First-principles data

compound  case  method  remark  initial-state O 1s binding-energy shift (relative to its element's mean in the defect-free film) [eV]  initial-state O 1s binding-energy shift (relative to the same atom without the defect) [eV]
amorphous-phase InGaZnO₄  O atom (bonded to 1 In and 2 Zn; 2.14 Å from the defect) at interstitial H (charge +1; as a hydroxyl; nearest metals Zn at 2.5 Å, Ga at 2.5 Å, In at 2.6 Å, Zn at 2.6 Å and In at 2.9 Å)  r2SCAN meta-GGA  not checked against measurements; a learned potential made the glass; includes a lasting rearrangement of the glass; without the cell's charged background, about 0.2 eV higher per unit of positive charge; with the core hole its sign may differ  -0.24  0.50